{"compound": "tetragonal ordered Hf0.5Ti0.5H2", "space_group": "P4/mmm, tetragonal", "method": "TPSS", "calculated VBM–CBM gap [eV]": 0.00}